DFT results

Formula  Case  Theory  Result
C16 Al$_{2}$Cu  substitutional Mn impurity at the Cu site, with 12.5% manganese  DFT-r2SCAN  density of states within about 0.4 eV of the Fermi level 0.359 states/eV per atom; spin polarisation near the Fermi level -4.22 %; net spin moment of the cell 2.824 μB; largest spin moment on one atom 2.877 μB
LaTe2S  neutral Te vacancy in a sheet, 32-atom cell  HISS  density of states within about 0.4 eV of the Fermi level 0.129 states/eV per atom